Calculated properties

Task: estimate the r²SCAN result for Sr2AuO2F (R-3m).
Answer: O NQCC (absolute value) 7.06 MHz, highest ν_NQR(O) 2.12 MHz, V_zz at the F nucleus -1.96 ×10²¹ V/m² and asymmetry parameter of the electric field gradient at F 0.00

Task: estimate the r²SCAN result for Rb2KSbF6 (R3).
Answer: energy above the ground-state hull 53 meV atom⁻¹, E_coh 3.81 eV/atom, crystal density 3.77 g/cm3 and DFT+SOC formation energy -2.791 eV/atom

Q: What does r²SCAN+rVV10 give for C9H10BF4NO2 (P-1)?
A: The energy above the ground-state hull is 154 meV atom⁻¹, the E_coh is 5.00 eV/atom and the crystal density is 1.66 g/cm3.

Q: What does r²SCAN give for Pd3Ge (Cmcm) (remark: metallic, and in good metals electrons carry most of the heat)?
A: The Pugh's ratio B/G is 4.05, the P-wave velocity V_P is 4.45 km/s, the transverse speed of sound is 1.92 km/s, the v_m is 2.17 km/s, the θ_D is 262 K and the lower limit of lattice thermal conductivity is 0.76 W/mK.